Simulation summary

| formula | system | method | remark | Ta 4f7/2 binding energy shift relative to the substrate peak [eV] |
|---|---|---|---|---|
| clean, distorted cubic TaN(100) surface | surface Ta atom (bonded to 5 N, and to Cl of the adsorbate; 0.6 Å below the adsorbate-free surface's top heavy atom) beside reacted Cl2 (split into 2 × Cl (on Ta)), surface concentration Γ = 0.65 nm⁻² | RPBE ΔSCF on r²SCAN+rVV10 geometries | its lab check passed, but had no case like this; the thin slab distorts; the surface is metastable, as it has a lower form; the slab is probably too thin, so it may be 0.4 eV off; other products may be lower | -0.27 |